First-principles data

crystal, space group, case, functional, remark, result
rock-salt HfN, Fm-3m, -, r²SCAN, -, electronic DOS in a window of about ±0.2 eV centered on the Fermi energy 0.293 states/eV per atom; mean carrier speed at the Fermi energy 11.21 10⁵ m/s
Se8 Ta3 W1, P-6m2, -, HSE, -, electronic DOS in a window of about ±0.4 eV centered on the Fermi energy 0.389 states/eV per atom
Ga2 Hg1 Rh1 Sr1, P4/mmm, -, rSCAN, -, electronic DOS in a window of about ±0.2 eV centered on the Fermi energy 0.555 states/eV per atom
La3 Pb1 Ru1, Pm-3m, at the lattice parameters of La3RuSn, GGA-PBEsol, -, electronic DOS in a window of about ±0.2 eV centered on the Fermi energy 0.599 states/eV per atom; arithmetic mean of the Voigt and Reuss shear moduli 27.88 GPa; VRH-averaged elastic modulus E 72.46 GPa; elastic stiffness constant C11 105.4 GPa; elastic stiffness constant C12 37.65 GPa; elastic stiffness constant C44 24.46 GPa
Fe1 Pt1 Rh1, I4mm, +2.4% [001]/[100] shear strain, GGA-PBEsol, not the ground state, magnetization M 0.98 μB per atom
Cu1 Hf6 Mo1, Pmmm, at the lattice parameters of Ti6MoCu, rev-vdW-DF2, -, electronic DOS in a window of about ±0.2 eV centered on the Fermi energy 0.840 states/eV per atom
Mo1 O8 Ti2 Zr1, P422, external pressure of 3 GPa, r²SCAN, -, unit-cell parameter a 4.982 Å; unit-cell edge length c 4.865 Å; mass density 5.650 g/cc; average nearest-neighbor distance 1.932 Å; smallest first-neighbour distance of oxygen 1.887 Å; distance from O to its farthest first-shell neighbor 1.887 Å
Co1 Cu6 Ni1, P-6m2, -, GGA-PBEsol, -, electronic DOS in a window of about ±0.2 eV centered on the Fermi energy 0.575 states/eV per atom; spin polarization near EF -27.70 %; maximum site-projected spin moment 1.664 μB
CoNiSi2, Pmn21, +5.4% shear strain between [010] and [001], PET-OMAD-S (machine-learned potential), -, strain energy per atom 15.06 meV per atom; tangential stress 7.625 GPa
Ir3 Si1, I4/mcm, "under biaxial strain of +4.5% in the (001) plane, other dimensions fixed", GGA-PBEsol, -, electronic DOS in a window of about ±0.2 eV centered on the Fermi energy 0.806 states/eV per atom; strain energy per atom 107.8 meV per atom; direction-averaged in-plane stress σip (positive for tension) 24.70 GPa
Ca2 Sr1 Te3, C2/c, -, optPBE-vdW, -, volume per atom 34.6 Å³ per atom
ScICl, P1, "+1.5% biaxial strain in the (001) plane, other dimensions held", r²SCAN+D3(BJ), "doubtful: the average over energy may be far from the value at the Fermi level itself, and can even change the other way", electronic DOS in a window of about ±0.4 eV centered on the Fermi energy 0.580 states/eV per atom
Ba2 O6 Sn1 Ti1, Fm-3m, -, r²SCAN, -, mass density 6.635 g/cc; average nearest-neighbor distance 2.173 Å; unit-cell parameter a 8.132 Å; ⟨d⟩ from the Ba site to its 12 NNs 2.876 Å
Ga1 Ge1 Rh2 Y1, P4/nmm, -, MACE-MPA-0 (machine-learned potential), -, formation enthalpy -0.88 eV/atom
Eu3 Hf2 S7, Cccm, -, PBE+U, -, volume per atom 25.2 Å³ per atom
HfVSn2S8, P3m1, "+1% biaxial strain in the (0001) plane, other dimensions held", r²SCAN+D3(BJ), -, magnetization M 0.08 μB per atom